Computed values

| Compound | Theory | Remark | Reaction energy at infinite separation of the adsorbed species [eV] |
|---|---|---|---|
| the reaction CCOH* → CCO* + H* on Ru(10-15) | optB88-vdW//rev-vdW-DF2 | not checked against measurements | -0.36 |
| the reaction SiHF* → SiH* + F* on Mo(321) | optB88-vdW//rev-vdW-DF2 | not checked against measurements | -0.52 |